## Pd₃YMg₂ in P4/mmm
HSE12s results
bulk modulus: 90 GPa

## GaAl2N2P in I-4m2
PET-OMat-S (machine-learned potential) results
bulk modulus: 132 GPa

## Ba₄TeSeH₄ in Cmmm
SevenNet-0 (machine-learned potential) results
bulk modulus: 34 GPa

## FeVSb in F4̄3m
PBEsol results
bulk modulus: 179 GPa

## MnNa₂GeS₄ in I4̄
PET-OMat-S (machine-learned potential) results
bulk modulus: 31 GPa

## SnZnAl₂N₄ in Pm
MACE-MPA-0+D3(BJ) (machine-learned potential) results
bulk modulus: 177 GPa

## Cs₂SeCl₄Br₂ in I4/mmm
WC results
bulk modulus: 13 GPa

## Sc₄SnSe₇ in P3̄m1
LDA results
bulk modulus: 39 GPa

## Al₂LaBaGe₂ in P3̄m1
PBEsol results
bulk modulus: 61 GPa

## LuSbS in I4/mmm
r²SCAN results
bulk modulus: 81 GPa

## Ga₃In₂BSb₆ in Pmm2
PET-OMat-S (machine-learned potential) results
bulk modulus: 46 GPa

## NbNi₂PO₇ in Cm
MACE-MPA-0 (machine-learned potential) results
remark: not the ground state
bulk modulus: 120 GPa

## Rb3HCl2 in P-3m1
GAM results
bulk modulus: 15 GPa

## KRb2TeF in P4/mmm
PBEsol results
bulk modulus: 21 GPa

## SrBaCl₄ in P4/mmm, 1/1 SL
PBEsol results
bulk modulus: 36 GPa

## AuCu2SiS4 in I-42m
PET-MAD-S 1.6 (machine-learned potential) results
bulk modulus: 82 GPa

## Ta₂BaKO₆ in Fm3̄m
PET-OMat-S (machine-learned potential) results
bulk modulus: 183 GPa

## PtPdBa₂H₈ in C2/m
PET-MAD-S 1.6 (machine-learned potential) results
bulk modulus: 31 GPa

## Ga₄YSr in F4̄3m
HSE06 results
bulk modulus: 61 GPa

## CaSr₂BaSe₄ in P2/m
rev-vdW-DF2 results
bulk modulus: 43 GPa

## HfGe in Fm-3m
PBEsol results
bulk modulus: 127 GPa

## Sr4PbS5 in I4/mmm
PBEsol results
bulk modulus: 55 GPa

## La₄SbAs₃ in Pm3̄m
LDA results
bulk modulus: 71 GPa

## Ga2Te5 in I4/m
PBEsol results
bulk modulus: 23 GPa

## ZnHgCdSe₃ in Cc
PBEsol results
remark: doubtful: differences from other cells or methods may come from unequal k-meshes, smearings or other settings
bulk modulus: 55 GPa

## AgPtSr₆ in Amm2
PET-OMat-S (machine-learned potential) results
bulk modulus: 17 GPa

## Al₅PSb₄ in R3m
PET-OMat-S (machine-learned potential) results
bulk modulus: 53 GPa

## Ag₅ZrO₃ in P31m
SevenNet-0 (machine-learned potential) results
bulk modulus: 76 GPa

## AgRuMo₅Ti in Pmm2
PBEsol results
bulk modulus: 243 GPa

## Cs₆OTe₂ in Fm3̄m
MACE-MPA-0 (machine-learned potential) results
bulk modulus: 13 GPa

## Zn₃Hg₂S₂Te₃ in R3m
PBEsol results
bulk modulus: 52 GPa

## Au₃Mo₂Mg in P4/mmm
PBEsol results
bulk modulus: 181 GPa